Simulation summary

The (110) surface of BSb (F-43m) (7.5 Å film) was studied in r²SCAN+rVV10, where its EA equals 4.57 eV.
Within HSE06@PBE, the (100) orthorhombic Cd3SeTe2 surface (#44) (t_film = 4.5 Å) is found to have an EA of 3.21 eV.
The (010) surface of orthorhombic Ta2O5 (tantala) (#59) (t_film = 19.5 Å) was studied in PBEsol, where its EA equals 4.73 eV. Experimentally, Ta2O5 (phase not stated) has an electron affinity of 3.3 eV.
A (11-20) thin film of KO3Br (~12 Å thick) was studied in PBE0@PBE, where its EA equals 1.64 eV.
Within PBE, a two-dimensional structure of PtPdSe2Te2 (remark: doubtful) is found to have an EA of 3.80 eV.
The (11-20) surface of In2AlAs3 (P3m1) (4.2 Å film) was studied in HSE06@PBE, where its EA equals 3.35 eV.
the (010) orthorhombic ordered PbS0.2Se0.8 surface (#71) (t_film = 9.3 Å) was studied in PBE, where its EA equals 3.70 eV.
the (11-20) trigonal ordered Sn0.25Si0.25Ge0.5 surface (#156) (H-passivated thin film, t = 4.2 Å) was studied in PBE, where its EA equals 3.00 eV.
Within PBEsol, the (100) monoclinic Cu3In2AlO6 surface (#12) (t_film = 15.2 Å) is found to have an EA of 4.56 eV.
A sheet of GaS (under +1.2% of biaxial strain in its plane) was studied in PBE, where its EA equals 4.17 eV.
A two-dimensional structure of monoclinic BiSbS3 (#8) (1L) was studied in PBEsol+D3, where its EA equals 4.93 eV.
Within PBEsol+D3(BJ), the (010) orthorhombic Ga2AlPAs2 surface (#44) (t_film = 18.0 Å) is found to have an EA of 4.37 eV.
Within PBE, the (10-10) hexagonal-diamond germanium surface (H-passivated thin film, t = 13.8 Å) is found to have an EA of 3.21 eV.
Within rev-vdW-DF2, a two-dimensional structure of monoclinic ordered Sb2S1.5Te1.5 (#8) (2-layer slab) (remark: doubtful) is found to have an EA of 5.53 eV.
The (11-20) surface of rhombohedral CsAsF6 (cesium hexafluoroarsenate) (#148) (t_film = 11.1 Å) was studied in PBEsol, where its EA equals 4.38 eV.
Within PBE, the (11-20) trigonal RbLi2H3 surface (#164) (t_film = 5.0 Å) (remark: doubtful: the cells may differ in a second way, such as a distortion that only some of them made, so their differences needn't come from the stated change) is found to have an EA of 1.23 eV.